With r²SCAN molecular dynamics, we obtain for the recoil ejection of Cl from the surface of clean Si(100)-p(2×2) buckled-dimer surface after addition of 8.5 Cl atoms per nm² (kick along the outward normal to the Cl atom, which has 1 Cl-Si bond to the surface and is outermost, 1.18 nm² cell at 0 K, one trajectory after a recoil of 4.509 eV, the departing fragment being the kicked atoms with any ligands that hung on them, less any that have broken away) (remark: may be off, as the trajectory didn't conserve energy well) a rise of the departing fragment (at 10.49 fs) of 0.50 Å, a rise of the departing fragment (at 23.27 fs) of 1.03 Å, a rise of the departing fragment (at 39.39 fs) of 1.53 Å, a rise of the departing fragment (at 105.2 fs) of 2.02 Å, a rise of the departing fragment (at 176.65 fs) of 2.52 Å and a rise of the departing fragment (at 243.97 fs) of 3.03 Å.